Calculated properties

We ran ωB97M-V//r2SCAN+rVV10 on the reaction Ru(dmbd)(CO)2* + H2 → Ru(dmbd)(CO)(H2)* + CO on Ru(dmbd)(CO)2* on a-HfO2 (6.7 OH per nm²), formed via Ru(dmbd)(CO)3 → Ru(dmbd)(CO)2* + CO (1.19 nm² surface unit cell) (remark: not checked against measurements; one patch of a glass that a learned potential made; the ligand could probably leave far faster unaided; the precursor's own reaction is doubtful) and found that its activation barrier (from the adsorbed state) is 1.62 eV and its transition-state energy (relative to the separated reactants) is 1.49 eV.

We ran RPBE//r2SCAN+rVV10 on the reaction Rh(acac)3 → Rh(acac)2* + acac* (Rh(acac)3 = tris(acetylacetonato)rhodium) on pristine (100) surface of TiN (1.78 nm² surface unit cell) (remark: r2SCAN+rVV10 missed its lab check on barriers; a higher saddle may lie on the way; crowded by its periodic images; the adsorbed molecule has a nearly broken bond) and found that its activation barrier (from the adsorbed state) is -0.03 eV.

We ran r2SCAN+rVV10 on the reaction [C5H14NSi]* + Cu(hfac)2 → hfac* + [C5H14NSi]Cu(hfac)* (Cu(hfac)2 = bis(hexafluoroacetylacetonato)copper) at a full inhibitor layer of (dimethylamino)trimethylsilane (bound by SiMe3(NMe2) → SiC5H14N* + ½ H2; 1.9 per nm²) on clean (0001) facet of Ru (1.57 nm² surface unit cell) (remark: not checked against measurements; from a constrained structure, not a true saddle; the adsorbed precursor is ionized, so this holds only at about one per cell) and found that its activation barrier (from the adsorbed state) is 0.90 eV.

When the reaction Si(NCO)4 → SiC4N4O4(CH3)* (in which the surface's Si-C bond parts, with what it took from the surface in brackets) on methylated amorphous SiO2 (a model of SiOCH), with 2.8 Si-CH3 and 1.4 OH per nm² (1.45 nm² cell) is calculated with ωB97M-V//r2SCAN+rVV10 (remark: r2SCAN+rVV10 missed its lab check on barriers; one patch of a glass that a learned potential made; the slab may have a lower form), the activation barrier (from the adsorbed state) is 2.97 eV and the transition-state energy (relative to the separated reactants) is 1.99 eV.

We ran HSE06-D3(BJ)//r2SCAN+rVV10 on the reaction O-H* + MoF6 → O-MoF5* + HF on Si0.5Ge0.5(100) with Si–Ge dimers each carrying OH on the Si and H on the Ge, the OH alternating sides along the row (1.22 nm² surface unit cell) (remark: r2SCAN+rVV10 missed its lab check on barriers; an electron probably moves on adsorption; its electronic state is in doubt; one random arrangement of the alloy) and found that its activation barrier (from the adsorbed state) is 0.69 eV.

When the reaction Si-H* + Ru(tmm)(CO)3 → Si-Ru(CO)3(tmm·H)* (Ru(tmm)(CO)3 = tricarbonyl(trimethylenemethane)ruthenium) on β-Si3N4(0001) with 6.0 Si-H and 6.0 NH per nm² (1.50 nm² cell) is calculated with rev-vdW-DF2//r2SCAN+rVV10 (remark: r2SCAN+rVV10 missed its lab check on barriers; from a constrained structure, not a true saddle), the activation barrier (from the adsorbed state) is 1.84 eV and the transition-state energy (relative to the separated reactants) is 1.38 eV.

When the reaction MoO2Cl2 → MoOCl2* + O* on (2×1)-reconstructed Si(100) with each dimer capped by one NH2 and one H (NH2 groups all on the same side of the row) (1.18 nm² surface unit cell) is calculated with r2SCAN+rVV10 (remark: this method missed its lab check on barriers; an approximate top, which may be no true saddle; its electronic state is in doubt), the activation barrier (from the adsorbed state) is 0.67 eV and the transition-state energy (relative to the separated reactants) is -0.56 eV.